Computed values

r2SCAN meta-GGA gives a (0001)-cut slab of Fe2Co3 (thickness ≈ 10 Å, indexed as {111} in the underlying cubic cell, Mn substituted for the outermost Fe) a D(E) averaged from about 0.2 eV below to about 0.2 eV above E_F of 0.906 states/eV per atom, a DOS spin polarization near E_F of -55.22 % and a maximum site-projected spin moment of 3.344 Bohr magnetons.
HISS predicts that the (110) face of tetragonal NbW2Ge2Si4 (space group I4mm, #107) (slab thickness = 4.6 Å) has a D(E) averaged from about 0.2 eV below to about 0.2 eV above E_F of 0.412 states/eV per atom.
DFT (PBEsol) gives the (100) face of tetragonal BaAg2Zn2 (space group I4/mmm, #139) (slab thickness = 4.7 Å) (remark: doubtful) a D(E) averaged from about 0.2 eV below to about 0.2 eV above E_F of 0.478 states/eV per atom.
BEEF-vdW gives the (110) surface of CeSi2 (space group I41/amd) (8.6 Å film) (remark: doubtful: the average over energy may be far from the value at the Fermi level itself, and can even change the other way) a D(E) averaged from about 0.2 eV below to about 0.2 eV above E_F of 2.316 states/eV per atom.
HSEsol predicts that a (110)-cut slab of Ca5PdAu4 (thickness of about 8 Å, with substitution of the outermost Au by Li) has a D(E) averaged from about 0.2 eV below to about 0.2 eV above E_F of 0.578 states/eV per atom.
HSE06 hybrid DFT predicts that the (010) face of monoclinic Co2Ge3 (space group C2/c, #15) (slab thickness = 7.4 Å) has a D(E) averaged from about 0.2 eV below to about 0.2 eV above E_F of 0.284 states/eV per atom.
HSE06 hybrid DFT gives the (11-20) face of trigonal HfNbWC3 (space group P3m1, #156) (slab thickness = 4.7 Å) a D(E) averaged from about 0.2 eV below to about 0.2 eV above E_F of 0.304 states/eV per atom.
vdW-DF gives the (001) face of orthorhombic ZrIr2Si (space group Cmcm, #63) (slab thickness = 13.8 Å) a D(E) averaged from about 0.2 eV below to about 0.2 eV above E_F of 0.682 states/eV per atom.
HSE06 hybrid DFT predicts that tetragonal HfVGe (space group P4/nmm, #129) has a D(E) averaged from about 0.2 eV below to about 0.2 eV above E_F of 0.289 states/eV per atom.
HSE06 hybrid DFT predicts that tetragonal HfTi4C2N3 (space group I4mm, #107) has a D(E) averaged from about 0.2 eV below to about 0.2 eV above E_F of 0.266 states/eV per atom.
OFR2 gives hexagonal TiRhAs (space group P-62m, #189) a D(E) averaged from about 0.2 eV below to about 0.2 eV above E_F of 0.588 states/eV per atom.
rev-vdW-DF2 gives the (11-20) face of hexagonal MoRuGe (space group P-6m2, #187) (slab thickness = 8.4 Å) a D(E) averaged from about 0.2 eV below to about 0.2 eV above E_F of 0.850 states/eV per atom.
r2SCAN meta-GGA predicts that a (100)-cut slab of CuFeSb (thickness of about 8 Å, with substitution of the outermost Cu by Ag) has a D(E) averaged from about 0.2 eV below to about 0.2 eV above E_F of 0.515 states/eV per atom, a DOS spin polarization near E_F of -11.76 % and a maximum site-projected spin moment of 2.723 Bohr magnetons.
DFT (PBEsol) gives the (110) face of orthorhombic Cu2AlTeSe2 (space group Cmc21, #36) (slab thickness = 11.9 Å) a D(E) averaged from about 0.2 eV below to about 0.2 eV above E_F of 0.550 states/eV per atom.
HSE06 hybrid DFT predicts that the (001) face of orthorhombic LaPtAl (space group Pnma, #62) (slab thickness = 15.6 Å) has a D(E) averaged from about 0.2 eV below to about 0.2 eV above E_F of 0.563 states/eV per atom.
SCAN+rVV10 predicts that the (101) surface of V4MoIr5 (space group P4/mmm) (10.8 Å film) has a D(E) averaged from about 0.2 eV below to about 0.2 eV above E_F of 0.849 states/eV per atom.
DFT (PBEsol) predicts that the (001) face of orthorhombic Sr2FeO3 (space group Immm, #71) (slab thickness = 12.4 Å) has a D(E) averaged from about 0.2 eV below to about 0.2 eV above E_F of 0.463 states/eV per atom, a DOS spin polarization near E_F of -76.93 % and a maximum site-projected spin moment of 2.332 Bohr magnetons.
HSE06 hybrid DFT gives the (010) face of monoclinic PdTeSe (space group P21/m, #11) (slab thickness = 7.8 Å) a D(E) averaged from about 0.2 eV below to about 0.2 eV above E_F of 0.428 states/eV per atom.
DFT (PBEsol) gives the (100) surface of YFeSi (space group P4/nmm) (10.0 Å film) a D(E) averaged from about 0.2 eV below to about 0.2 eV above E_F of 0.941 states/eV per atom, a DOS spin polarization near E_F of -40.16 % and a maximum site-projected spin moment of 1.383 Bohr magnetons.
DFT-LDA gives the (110) face of tetragonal MnPd4Cu4 (space group I4/mmm, #139) (slab thickness = 11.1 Å) a D(E) averaged from about 0.2 eV below to about 0.2 eV above E_F of 0.474 states/eV per atom, a DOS spin polarization near E_F of 4.82 % and a maximum site-projected spin moment of 3.492 Bohr magnetons.
r2SCAN meta-GGA gives the (100) face of tetragonal NpPd2Si2 (space group I4/mmm, #139) (slab thickness = 4.0 Å) (remark: not the ground state) a D(E) averaged from about 0.2 eV below to about 0.2 eV above E_F of 0.754 states/eV per atom, a DOS spin polarization near E_F of 6.31 % and a maximum site-projected spin moment of 3.979 Bohr magnetons.
DFT (PBEsol) predicts that LaRhSi2 (space group Cmcm) has a D(E) averaged from about 0.2 eV below to about 0.2 eV above E_F of 0.524 states/eV per atom, a modulus of rigidity (Hill average) of 53.42 GPa, an E_VRH of 140.4 GPa, a ν (Hill average) of 0.314, an isotropic aggregate V_P of 5.472 km/s and a transverse wave speed c_T in a polycrystalline solid of 2.851 km/s.
DFT (PBEsol) gives a (10-10)-cut slab of Zr3O (thickness of about 8 Å, with substitution of the outermost O by S) a D(E) averaged from about 0.2 eV below to about 0.2 eV above E_F of 0.726 states/eV per atom.
r2SCAN meta-GGA predicts that the (100) face of tetragonal YHfNi (space group P4/nmm, #129) (slab thickness = 13.3 Å) has a D(E) averaged from about 0.2 eV below to about 0.2 eV above E_F of 1.015 states/eV per atom.
SG4 predicts that the (110) surface of CaAuAgIn (space group F-43m) (7.3 Å film) (remark: doubtful) has a D(E) averaged from about 0.2 eV below to about 0.2 eV above E_F of 0.383 states/eV per atom.
HSE06 hybrid DFT gives the (100) face of tetragonal SrRuIrSi2 (space group I-4m2, #119) (slab thickness = 6.2 Å) a D(E) averaged from about 0.2 eV below to about 0.2 eV above E_F of 0.296 states/eV per atom.
MS0 predicts that a (001) film of Nb2Ru (about 10 Å thick) has a D(E) averaged from about 0.2 eV below to about 0.2 eV above E_F of 1.482 states/eV per atom.
DFT (PBEsol) predicts that a (110)-cut slab of LaCu2 (slab thickness of about 13 Å) has a D(E) averaged from about 0.2 eV below to about 0.2 eV above E_F of 0.704 states/eV per atom.
HSE06 hybrid DFT predicts that the (111) face of cubic Pd6Ag2B (space group Fm-3m, #225) (slab thickness = 4.6 Å) (remark: doubtful) has a D(E) averaged from about 0.2 eV below to about 0.2 eV above E_F of 0.339 states/eV per atom.
DFT (PBEsol) predicts that the (110) face of tetragonal Y5Zn (space group P4/mmm, #123) (slab thickness = 7.5 Å) has a D(E) averaged from about 0.2 eV below to about 0.2 eV above E_F of 1.768 states/eV per atom.
BEEF-vdW gives a (010)-cut slab of Mg2ZnSi (approximately 8 Å thick, indexed in the ordered unit cell, with Al on the outermost Mg sites) a D(E) averaged from about 0.2 eV below to about 0.2 eV above E_F of 0.399 states/eV per atom.
r2SCAN meta-GGA predicts that a (10-11) film of Pd7Ag2 (about 11 Å thick ({311} on the underlying cubic axes), with Au for the outermost Ag) has a D(E) averaged from about 0.2 eV below to about 0.2 eV above E_F of 1.448 states/eV per atom.